DFT results

Compound & Symmetry & Method & Remark & Heat of formation [eV/atom] \\
\hline
ordered Ti3Te0.5Se1.5 & Amm2, orthorhombic & LDA & doubtful: it includes the strain energy of another functional's geometry & -0.88 \\